Q: What does MACE-MPA-0 (machine-learned potential) give for Pt₄Pd (space group C2/m, no. 12)?
A: The volume is 15.6 Å³/atom.

Q: What does rev-vdW-DF2 give for TaSnPt₂S₈ (space group P2/m, no. 10)?
A: The volume is 20.2 Å³/atom.